Calculated properties

ε-Au₃In | HSE06 hybrid DFT (remark: without LO-TO splitting) | top zone-centre optical mode 149 cm-1
BeSiAs2 (space group I-42d), on the lattice of BeSiP2 | evGW0@r2SCAN | calculated energy gap 1.35 eV
MgGeTe₂ (space group R3̄m) | r2SCAN meta-GGA | atomic volume 26.8 A^3/atom
Pt5Mg (space group P4/mmm), on the lattice of Pt5Ag | TPSS | density of states within about 0.2 eV of the Fermi energy 1.217 states/eV per atom